Calculated properties

compound, symmetry, functional, average Bader volume of Sr [Å³], average Bader volume of Ag [Å³], average Bader volume of Au [Å³]
SrAg4Au, F-43m, r2SCAN meta-GGA, 17.8, 19.7, 27.3